First-principles data

P6_3mc MgTe(11-20)/Pm-3m TlCl(100) heterojunction by r2SCAN+rVV10 with HSE06 band edges => valence-band offset (MgTe minus TlCl) 0.562 eV, conduction-band offset (MgTe minus TlCl) 1.41 eV
I4_1/amd HfSiO4(110)/P4/nmm BaHfN2(001) heterojunction by r2SCAN+rVV10 with HSE06 band edges => valence-band offset (HfSiO4 minus BaHfN2) -6.09 eV, conduction-band offset (HfSiO4 minus BaHfN2) -0.940 eV
Fd-3m MgAl2O4(100)/Fd-3m CoAl2O4(100) heterojunction, fit 2 by r2SCAN+rVV10 with HSE06 band edges => valence-band offset (MgAl2O4 minus CoAl2O4) -1.80 eV, conduction-band offset (MgAl2O4 minus CoAl2O4) 0.382 eV
Fm-3m HfO2(111)/P-3m1 Pd3P2S8(0001) heterojunction by r2SCAN+rVV10 with HSE06 band edges => valence-band offset (HfO2 minus Pd3P2S8) -1.10 eV, conduction-band offset (HfO2 minus Pd3P2S8) 1.80 eV
Fm-3m LiI(110)/C2/m BaBiO3(10-1) heterojunction by r2SCAN+rVV10 with HSE06 band edges => valence-band offset (LiI minus BaBiO3) -0.913 eV, conduction-band offset (LiI minus BaBiO3) 3.46 eV
Fm-3m Mg2Ge(110)/Fm-3m Li3Sb(110) heterojunction, fit 2 by r2SCAN+rVV10 with HSE06 band edges => valence-band offset (Mg2Ge minus Li3Sb) 0.152 eV, conduction-band offset (Mg2Ge minus Li3Sb) -0.455 eV
Fm-3m LiF(100) on P63/mmc Al5C3N(0001) by r2SCAN+rVV10 with HSE06 band edges => valence-band offset (LiF minus Al5C3N) -5.64 eV, conduction-band offset (LiF minus Al5C3N) 3.91 eV
Fm-3m SrF2(111)/R-3m RbYS2(0001) heterojunction by r2SCAN+rVV10 with HSE06 band edges => valence-band offset (SrF2 minus RbYS2) -6.77 eV, conduction-band offset (SrF2 minus RbYS2) -0.921 eV
P63mc GaN(10-10) on P42/nmc HfO2(101), fit 2 by r2SCAN+rVV10 with HSE06 band edges => valence-band offset (GaN minus HfO2) 1.93 eV, conduction-band offset (GaN minus HfO2) -1.18 eV [experiment: the interface of GaN with HfO2: valence band offset 0.3 eV (in size), conduction band offset 1.5 eV (HfO2's edge is the higher, ALD film, XPS)]
Cmc2_1 Si2N2O(110)/I4_1/amd TiO2(101) heterojunction by r2SCAN+rVV10 with HSE06 band edges => valence-band offset (Si2N2O minus TiO2) 1.59 eV, conduction-band offset (Si2N2O minus TiO2) 4.65 eV
P6_3mc AlN(11-20)/I-42d CuInSe2(101) heterojunction by r2SCAN+rVV10 with HSE06 band edges => valence-band offset (AlN minus CuInSe2) -1.39 eV, conduction-band offset (AlN minus CuInSe2) 3.51 eV
Fd-3m MgAl2O4(110) on F-43m InP(110) by r2SCAN+rVV10 with HSE06 band edges => valence-band offset (MgAl2O4 minus InP) -3.41 eV, conduction-band offset (MgAl2O4 minus InP) 2.48 eV
Fm-3m LiI(110)/P6_3/mmc BaAgSb(11-20) heterojunction, fit 3 by r2SCAN+rVV10 with HSE06 band edges => valence-band offset (LiI minus BaAgSb) -3.06 eV, conduction-band offset (LiI minus BaAgSb) 1.55 eV
Fm-3m BaO(100) on Pa-3 FeS2(100) by r2SCAN+rVV10 with HSE06 band edges => valence-band offset (BaO minus FeS2) 1.48 eV, conduction-band offset (BaO minus FeS2) 2.47 eV
Pmc21 AlGaN2(010) [wurtzite (10-10)] on Cmc21 Si2N2O(110) by r2SCAN+rVV10 with HSE06 band edges => valence-band offset (AlGaN2 minus Si2N2O) 0.438 eV, conduction-band offset (AlGaN2 minus Si2N2O) -1.82 eV
Fm-3m RbF(100)/Fm-3m NaCl(100) heterojunction by r2SCAN+rVV10 with HSE06 band edges => valence-band offset (RbF minus NaCl) -1.56 eV, conduction-band offset (RbF minus NaCl) -0.501 eV